{"formula": "amorphous HfO₂ with 6.7 OH/nm²", "case": "tetraisopropoxohafnium adsorbed on a full inhibitor layer of (dimethylamino)trimethylsilane (bound by SiMe3(NMe2) + H* → SiC3H9* + C2H7N; 2.5 per nm²), less one molecule per cell,, 1.19 nm² of surface per supercell", "xc": "optB88-vdW//r²SCAN+rVV10", "remark": "not checked against measurements; one patch of a glass that a learned potential made", "adsorption energy of the intact molecule, negative when bound [eV]": -1.59}
{"formula": "clean Cu(111)", "case": "reaction [C2H4S2]H* + HfCl4 → [C2H4S2]HfCl3* + HCl at a full inhibitor layer of 1,2-ethanedithiol (bound by ethanedithiol → C2H5S2* + ½ H2; 6.1 per nm²), 1.48 nm² supercell, gas pressure 10 Pa", "xc": "transition-state theory on rev-vdW-DF2//r²SCAN+rVV10", "remark": "not checked against measurements; the separated products may be too high; with estimated vibrations", "activation energy from the local Arrhenius slope for gaseous product desorption at 250 °C [eV]": 0.31, "log10[k_des(product) (s⁻¹)] at 250 °C": 11.8}